crystal; case; functional; remark; result
diamond-cubic germanium; O_i–O_i, 0 charge state, lattice parameters fixed at experimental values; r2SCAN; -; "average net Bader charge of 2 germanium atoms at a distance of 4.1 Å from the defect centre 0.04 e; average net Bader charge of 2 germanium atoms at a distance of 4.2 Å from the defect centre 0.00 e; average net Bader charge of 2 germanium atoms at a distance of 4.4 Å from the defect centre 0.04 e; atoms-in-molecules (AIM) charge of one germanium atom 5.7 Å from the defect's center -0.02 e"
zincblende Si0.5Ge0.5; Sn_Ge–V_Si, an ordered alloy, charge -2, atom: Ge with 3 Si at 2.40 to 2.44 Å and 1 Sn at 2.93 Å, 2.2 Å from the defect; r2SCAN; leaves out electrons in basins with no nucleus; "ground-state partial charge on germanium from Bader analysis -0.28 e; Bader charge difference Δq of Ge (defective minus pristine crystal) 0.07 e"